Calculated properties

Formula & Symmetry & Case & Functional & Remark & A_iso(⁶⁹Ga) [MHz] & b(⁶⁹Ga) (axial hf term, A∥ = a + 2b) [MHz] \\
\hline
wurtzite gallium nitride & - & arsenic incorporated on the nitrogen sublattice neighboring lithium incorporated on the gallium sublattice (AsN–LiGa), charge -1, spin 1/2, about C3v symmetry, nucleus: Ga with 3 N at 1.93 to 1.95 Å and 1 As at 2.30 Å, 2.3 Å from the atom with the most spin, mean of 3 alike & PBEsol on HSE06 geometries & the isotropic part lacks core polarization & 8.11 & 6.56 \\
beta-gallium oxide & - & calcium incorporated on the gallium sublattice neighboring indium incorporated on the gallium sublattice (CaGa–InGa), charge +1, spin 1, on the Ga site with 6 O at a mean 2.00 Å and the Ga site with 6 O at a mean 2.00 Å, about C1 symmetry, nucleus: Ga with 6 O at 1.93 to 2.07 Å, 5.26 Å from the atom with the most spin & r²SCAN on HSE06 geometries & the isotropic part lacks core polarization; in a test radical the isotropic part was over 25% off the all-electron value & -22.4 & -0.30 \\
zinc-blende gallium arsenide & #216 & interstitial iron (Fe_i), charge +1, spin 3/2, about C3v symmetry, nucleus: Ga with 4 As at 2.45 to 2.47 Å, 4.75 Å from the atom with the most spin, mean of 3 alike & PBEsol on HSE06 geometries & the isotropic part lacks core polarization & 11.6 & 0.94 \\